First-principles data

V2MoP [P42/mmc]; DFT (r2SCAN); atomic volume 12.9 Å3/atom